Calculated properties

Si in Fd-3m, sheared along [001] on (110), cell otherwise free to relax; DFT (PBEsol); true shear stress (at 1.4% shear strain): 1.03 GPa; true shear stress (at 3.5% shear strain): 2.58 GPa; true shear stress (at 7% shear strain): 5.12 GPa; true shear stress (at 10.5% shear strain): 7.52 GPa; true shear stress (at 14% shear strain): 9.74 GPa; true shear stress (at 17.5% shear strain): 11.7 GPa